Crystal, Symmetry, Case, Functional, Remark, Result
gas-phase reaction V(iBu)Cl3 → VCl3 + iBu, -, -, r2SCAN-D4//PBE0-D3(BJ), -, bond strength as the dissociation enthalpy at T = 298 K 185.5 kJ/mol
amorphous InGaZnO4 of low density (5.53 g/cm³), -, "O atom (bonded to 1 In, 1 Ga and 1 Zn; to 1 In and 2 Ga without the defect; 2.25 Å from the defect) at an O vacancy (charge +2; the missing O was bonded to 1 Ga and 2 Zn; nearest metals Zn at 2.3 Å, Ga at 2.3 Å, Ga at 3.0 Å, Zn at 3.2 Å and Ga at 3.8 Å)", LAK on r2SCAN geometries, such values missed their lab check; a learned potential made the glass; includes a lasting rearrangement of the glass, ¹⁷O C_Q 5.21 MHz
gaseous SiCl2(NEtMe), -, name: dichloro(ethylmethylamido)silicon, PBE0-D3(BJ)//ωB97X-D3(BJ), not checked against measurements, ionization energy without geometry relaxation 7.70 eV; adiabatic ionization energy (AIE) 6.66 eV; vertical EA 1.04 eV; EA_adiab 2.15 eV; anion vertical detachment energy 3.12 eV
bare TiN(100), -, "tetrakis(dimethylamido)hafnium adsorbed on a full inhibitor layer of bis(dimethylamino)dimethylsilane (bound by SiMe2(NMe2)2 → SiC4H12N* + C2H6N*; 1.1 per nm²), 1.78 nm² cell", transition-state theory on rev-vdW-DF2//r2SCAN+rVV10, not checked against measurements; with estimated vibrations, log10 of the rate constant for non-dissociative desorption in s⁻¹ at 150 °C 12.3
4H-SiC, P63mc, "Mg on C's site, on the 2a site with 4 Si neighbours at a mean 1.89 Å", DFT-HSE06, -, d_NN(Mg–C) at q = 0 2.09 Å; magnesium displacement from the lattice site in the 0 charge state 1.35 Å
gold–bismuth neutral-atom pair in isolation, -, "lowest electronic state found, relative to the separate atoms", scalar-relativistic LDA, not checked against measurements, interatomic potential at 0.45 Å 8416.0 eV; interatomic potential at 0.5 Å 5880.4 eV; interatomic potential at 0.6 Å 3125.7 eV; interatomic potential at 0.7 Å 1782.9 eV; interatomic potential at 0.8 Å 1055.4 eV; interatomic potential at 0.9 Å 645.6 eV
wurtzite AlN, P63mc, Zn on Al's site, DFT-r2SCAN, -, no. of unpaired e⁻ (charge 0) 1; no. of unpaired e⁻ (charge -1) 0.0
cubic Y2O3, Ia-3, "interstitial H next to interstitial O, charge -1, atom: Y with 1 H at 2.12 Å and 7 O at 2.28 to 2.42 Å, 2.1 Å from the defect", DFT-r2SCAN, -, ground-state q_Bader(Y) 2.20 e; Bader charge difference Δq of Y (defective minus pristine crystal) 0.00 e